La replacing Hf in the TiN(001)/m-HfO₂(010)/TiN(001) MIM stack, monoclinic HfO₂ region, 10.6 Å away from the last atomic plane of the electrode at interface 1, bonded to 7×O, 9.4×10¹³ cm⁻²; DFT-r2SCAN (remark: one site in one model; not checked against measurements); defect formation energy at the Fermi energy of the electrode relative to double-hcp lanthanum and hcp hafnium 0.83 eV
N vacancy in a stack of amorphous HfO₂ sandwiched between TaN(001) electrodes, 6-fold Ta-coordinated site in the electrode, 4.5 Å from interface 1, 8.0×10¹³ cm⁻²; DFT-r2SCAN (remark: one site in one model; not checked against measurements); formation energy with the electron reservoir at the electrode Fermi level and N₂ molecules as the atomic reservoir 1.03 eV
O-substituted N site in an a-Ta₂O₅ stack with TiN(001) electrodes on both sides and 5.2 more O per square nanometre, 6-fold Ti-coordinated site in the electrode, 4.3 Å from interface 1, 8.6×10¹³ cm⁻²; DFT-r2SCAN (remark: one site in one model; not checked against measurements); formation energy at the metal gate Fermi level, chemical potentials from O₂ and N₂ molecules -1.60 eV
N on O's site in a stack of amorphous HfO2 and amorphous SiO2 between TiN(001) electrodes with 1.7 more O per nm², 2.1 Å from the electrode's outer plane at interface 2 (with the amorphous SiO2), at a site bonded to 1 Si + 1 Ti, 8.6×10¹³ per cm²; DFT-HSE06 (remark: one site in one model; not checked against measurements); formation energy at the metal gate Fermi level, chemical potentials from N₂ and O₂ molecules 3.79 eV
an O vacancy in a stack of amorphous ZrO2 between TiN(001) electrodes, 6.0 Å from the electrode's outer plane at interface 1, in the amorphous ZrO2, at a site bonded to 3 Zr, 8.6×10¹³ per cm²; LAK (remark: one site in one model; only metastable here; includes a wider rearrangement of the stack; a lone defect's would differ; not checked against measurements); formation energy with the electron reservoir at the electrode Fermi level and O₂ molecules as the atomic reservoir 5.13 eV; gettering energy of this site's O into interior interstitial sites of the electrode (negative = favorable) 7.08 eV; oxygen scavenging energy of this site, with the O filling an existing N vacancy of the electrode (negative = favorable) 0.63 eV
La in place of Si in the a-SiO₂ stack between Ru(0001) electrodes, with an added 1.1 O/nm², within the amorphous SiO₂ layer, d = 4.5 Å from the electrode's outermost plane, interface 1, 4 O neighbours, 10.5×10¹³ cm^-2; DFT-HSE06 (remark: one site in one model; the defect moves or rebonds away from this site; includes another atom's leaving its site; includes a wider rearrangement of the stack; a lone defect's would differ; run without spin; a hybrid's energy for a metal is a doubtful reference; not checked against measurements); formation energy at the electrode's Fermi level (against double hcp La and Si) -1.90 eV
Mo on Al's site in a stack of amorphous Al2O3 between Mo(110) electrodes with 6.2 more O per nm², within the amorphous Al₂O₃ layer, d = 9.5 Å from the electrode's outermost plane, interface 2, 4 O neighbours, 8.9×10¹³ cm^-2; LAK (remark: one site in one model; includes a wider rearrangement of the stack; not checked against measurements); formation energy at the electrode's Fermi level (against bcc Mo and fcc Al) 5.45 eV
O vacancy in Ti₃AlC(001)/m-HfO₂(001)/Ti₃AlC(001), monoclinic HfO₂ region, 8.7 Å away from the last atomic plane of the electrode at interface 1, bonded to 3×Hf, 7.5×10¹³ cm⁻²; DFT-r2SCAN (remark: one site in one model; not checked against measurements); formation energy with the electron reservoir at the electrode Fermi level and O₂ molecules as the atomic reservoir 6.86 eV; gettering energy of this site's O into interior interstitial sites of the electrode (negative = favorable) 2.69 eV; oxygen scavenging energy of this site, with the O filling an existing C vacancy of the electrode (negative = favorable) 1.23 eV; O transfer energy from this site to the nearer interface (negative = favourable) 1.27 eV
interstitial O in a stack of monoclinic HfO2(010) between Pt(111) electrodes, 9.6 Å from the electrode's outer plane at interface 2, in the monoclinic HfO2, 9.4×10¹³ per cm²; DFT-HSE06 (remark: one site in one model; a lone defect's would differ; includes a false magnetism of the electrode; far spins add noise; only one void was searched; not checked against measurements); formation energy with the electron reservoir at the electrode Fermi level and O₂ molecules as the atomic reservoir 0.85 eV
interstitial-type O defect in an electrode/dielectric/electrode stack of W(110) and amorphous HfO₂, 2.2 Å from the outermost atomic plane of the electrode at interface 2, 8.8×10¹³ cm⁻²; DFT-HSE06 (remark: one site in one model; includes another atom's leaving its site; includes a wider rearrangement of the stack; not checked against measurements); formation energy with the electron reservoir at the electrode Fermi level and O₂ molecules as the atomic reservoir -4.65 eV
Hf-site La in O-enriched Mo(110)/m-HfO₂(010)/Mo(110) (+5.6 O/nm²), monoclinic HfO₂ region, 5.3 Å away from the last atomic plane of the electrode at interface 1, bonded to 7×O, 9.4×10¹³ cm⁻²; LAK (remark: one site in one model; not checked against measurements); defect formation energy at the Fermi energy of the electrode relative to double-hcp lanthanum and hcp hafnium 1.58 eV
F_O in a-Al₂O₃ between tungsten electrodes with (110) surfaces, 1.9 angstrom from the electrode's outer atomic plane at interface no. 1, bonding partners 1 Al and 3 W, 8.8×10¹³ per square centimetre; LAK (remark: one site in one model; not checked against measurements); formation energy at the metal gate Fermi level, chemical potentials from F₂ and O₂ molecules -0.06 eV
F on O's site in a stack of orthorhombic Hf0.5Zr0.5O2 between W(001) electrodes with 6.0 more O per nm², in orthorhombic Hf₀.₅Zr₀.₅O₂, 8.9 Å from the outermost electrode plane at interface 2, site coordinated by 2 Hf and 1 Zr, 7.5×10¹³ cm⁻²; LAK (remark: one site in one model; not checked against measurements); formation energy at the metal gate Fermi level, chemical potentials from F₂ and O₂ molecules -0.17 eV
F_O in a-Al₂O₃ between ruthenium electrodes with (0001) surfaces, 2.4 angstrom from the electrode's outer atomic plane at interface no. 1, bonding partners 2 Al and 1 Ru, 10.5×10¹³ per square centimetre; DFT-HSE06 (remark: one site in one model; run without spin; not checked against measurements); formation energy at the metal gate Fermi level, chemical potentials from F₂ and O₂ molecules 0.12 eV
V_O defect in a stack of a-HfO₂ sandwiched between Ru(0001) electrodes, within the amorphous HfO₂ layer, d = 5.2 Å from the electrode's outermost plane, interface 2, 3 Hf neighbours, 10.5×10¹³ cm^-2; DFT-HSE06 (remark: one site in one model; includes a wider rearrangement of the stack; a lone defect's would differ; run without spin; not checked against measurements); formation energy with the electron reservoir at the electrode Fermi level and O₂ molecules as the atomic reservoir 3.74 eV; gettering energy of this site's O into interior interstitial sites of the electrode (negative = favorable) 4.81 eV; O transfer energy from this site to the nearer interface (negative = favourable) 0.69 eV
a Ti vacancy in a stack of orthorhombic Hf0.5Zr0.5O2 between TiN(111) electrodes with 5.6 more O per nm², 2.3 Å inside the electrode from interface 1, at a site bonded to 6 N, 6.3×10¹³ per cm²; DFT-HSE06 (remark: one site in one model; run without spin; a hybrid's energy for a metal is a doubtful reference; not checked against measurements); formation energy at the electrode's Fermi level (against hcp Ti) 2.88 eV